First-principles data

At the r2SCAN level, hexagonal CdTi4C2P (P-6m2) (in the Ti4InC2P lattice) shows a density of states N(E) averaged over approximately EF ± 0.2 eV of 0.561 states/eV per atom.
According to HSE06, tetragonal AgCs2Br (P4/mmm) has a density ρ of 4.227 g/cm³, a mean nearest-neighbour distance of 3.831 angstrom, a cell parameter a of 4.431 angstrom, a lattice constant c of 9.074 angstrom and a mean bond length between the Br site and its 8 nearest neighbours of 3.791 angstrom.
At the HISS level, spinel magnesium orthogermanate shows a min. optical phonon freq. at Γ (imag. as negative) of 218.1 cm⁻¹.
According to rev-vdW-DF2, rhombohedral ZnPdSrBa (R3m) has a volume of 34.9 A^3/atom.
At the PET-MAD-S 1.6 (machine-learned potential) level, rhombohedral thallous hexafluorophosphate (TlPF6) (R-3m) shows a formation energy of -2.73 eV/atom.
According to LDA, tetragonal ZnSn4Te5 (I4) has a density of states N(E) averaged over approximately EF ± 0.2 eV of 0.149 states/eV per atom.
At the PET-OMat-S (machine-learned potential) level, orthorhombic Pb3Ge5 (Amm2) (biaxially strained by +2.25% in the (010) plane) (remark: doubtful: it relaxed to a cell whose proportions differ from the given one's by over 8%) shows a volume of 31.3 A^3/atom.
At the MACE-MPA-0 (machine-learned potential) level, cubic PdPtHfY (F-43m) shows a volume of 19.8 A^3/atom.
According to PBEsol, Pd2ZnAl (P4/mmm) (on the lattice of Pd2AuAl) has a bulk resistivity × MFP, basal plane of 11.28 10⁻¹⁶ Ω m² and a ρ0 × λ (∥ c) of 7.801 10⁻¹⁶ Ω m².
According to PBEsol, rhombohedral ZnRh3CaSr (R3m) has a volume of 17.9 A^3/atom.
At the r2SCAN level, orthorhombic PbGe5Si2 (Pmm2) shows a volume of 24.0 A^3/atom.
According to PET-OMAD-S (machine-learned potential), Ti3NbPdPt (I4/mmm) has a formation energy of -0.53 eV/atom.